First-principles data

We ran r2SCAN+rVV10 on Ge<sub>2</sub>SeCTe<sub>5</sub> (P3m1) (remark: doubtful) and found that its D(E) averaged from about 0.2 eV below to about 0.2 eV above E<sub>F</sub> is 0.221 states/eV per atom.
When Pt<sub>4</sub>Co<sub>2</sub>Ge<sub>3</sub> (Amm2) is calculated with DFT (r2SCAN), the D(E) averaged from about 0.2 eV below to about 0.2 eV above E<sub>F</sub> is 0.336 states/eV per atom, the spin polarization ratio near the Fermi energy is -50.59 % and the largest local magnetic moment (spin contribution) is 1.387 μB.